{"formula": "ZrTiCo₆Al₄", "sg": "I4/mmm", "xc": "optB88-vdW", "remark": "doubtful: it includes the strain energy of another functional's geometry", "formation energy referenced to the P4/mmm phases of TiCo₃Al₂ and ZrCo₃Al₂ [meV per atom]": 19.55}